Formula & Space group & System & Theory & Remark & Result \\
\hline
(2×1)-reconstructed Si(100) with each dimer capped by one NH$_{2}$ and one H (NH$_{2}$ groups all on the same side of the row) & - & reaction Si-H* + SiMe3(NMe2) → Si-NMe2* + SiHMe3 (SiMe3(NMe2) = (dimethylamino)trimethylsilane), 1.18 nm² periodic slab model & optB88-vdW//r²SCAN+rVV10 & not checked against measurements & reaction energy (from the separated reactants to the adsorbed products) -0.41 eV; reaction energy (from the separated reactants to the separated products) -0.02 eV; desorption energy of the gaseous product 0.39 eV \\
TiSi$_{2}$ (titanium disilicide) & Fddd & substrate-free layer, 0.64 nm thick, parallel to the (001) plane, a < b < c setting, 3 atomic layers thick, ordered N adlayer on the top surface at 5.1 atoms/nm², T = 300 K, transport along [100] & RPBE on rescaled r²SCAN geometries & not checked against measurements & ballistic conductance per width (Fermi level shifted by -0.2 eV) 3.91 G₀/nm; ballistic conductance per width (Fermi level shifted by -0.1 eV) 3.73 G₀/nm; ballistic conductance per width (Fermi level shifted by +0.1 eV) 3.93 G₀/nm; ballistic conductance per width (Fermi level shifted by +0.2 eV) 4.86 G₀/nm \\
gaseous SbO(OH)2 & - & name: dihydroxooxoantimony & binary-encounter-Bethe (BEB) theory on Hartree-Fock orbitals with an ωB97M-V threshold & not checked against measurements & peak total electron-impact ionization cross section 8.15 Å²; electron energy at the peak of the ionization cross section 88 eV \\
amorphous Al$_{2}$O$_{3}$ with 7.2×10¹⁴ OH/cm² & - & Mo(CO)6 adsorbed on a full inhibitor layer of 1-octanethiol (bound by OctSH + OH* → C8H17S* + H2O; 4.5 per nm²), 1.11 nm² periodic slab model & transition-state theory on ωB97M-V//r²SCAN+rVV10 & not checked against measurements; one patch of a glass that a learned potential made; the slab has a lower form; with estimated vibrations & log10 of the rate constant of molecular desorption in s⁻¹ (150 °C) 11.5; log10 of the rate constant of molecular desorption in s⁻¹ (250 °C) 12.5; log10 of the rate constant of molecular desorption in s⁻¹ (350 °C) 13.1 \\